formula & symmetry & case & lab value & theory & remark & result \\
\hline
naquite (FeSi) & - & - & band gap = 0.05 eV (B20 (ε)) & HSEsol & - & theoretical largest spacing between adjacent energy levels near the Fermi level 1.402 eV; theoretical E_LUMO − E_HOMO 1.402 eV \\
ZrSe2 & P63mc & sheet, 1 layer & - & HSE06+D3 & - & cleavage energy 0.23 J m⁻² \\
tetragonal MgAl₂O₄ & I4₁/amd & As on the O site (AsO), 1 in 16 & - & LAK & doubtful: it includes the strain energy of another functional's geometry & substitutional energy 10.70 eV \\
TaSSe & - & neutral vacancy on the S sublattice (VS) in a sheet, 36-atom cell, from the pure elements & - & PET-MAD-S 1.6 (machine-learned potential) & - & energy of formation 3.00 eV \\